Calculations on boron on the silicon site (next to 1 Ge and 3 Si) in GeSiSn (space group P3m1, No. 156) (25% B substitution) with DFT-LDA yield a N(E) within ~0.4 eV of E_F of 0.210 states/eV per atom.
Calculations on TaNbC (space group P3m1) with WC yield a N(E) within ~0.4 eV of E_F of 0.375 states/eV per atom.
Calculations on GeSi7Ti4 (space group C2, No. 5) with DFT-LDA yield a N(E) within ~0.4 eV of E_F of 0.340 states/eV per atom.
With DFT (PBEsol), we obtain for Nb2SSe7W2 (space group Pm, No. 6) (remark: doubtful) a N(E) within ~0.4 eV of E_F of 0.373 states/eV per atom.